crystal  system  theory  remark  relative formation energy ΔEf (stoichiometric interface as zero, O2 reservoir at 0 K, uncorrected) [eV per O added]
zero-bias junction of FE Hf0.5Zr0.5O2(001) (Pca2_1) with N-terminated TiN(111) on both sides  8 cation planes thick, ordered alloy, rock-salt TiN strained to fit the film, abrupt single-domain model, polarization counted from cubic fluorite, with 1 O added for each outermost cation at its top interface, polarized toward the top interface  PBEsol with a finer k-mesh on r²SCAN+rVV10 geometries  not checked against measurements; an electrode reconstructed; an electrode reconstructed in the reference capacitor; includes any change in the interface's reconstruction  -2.42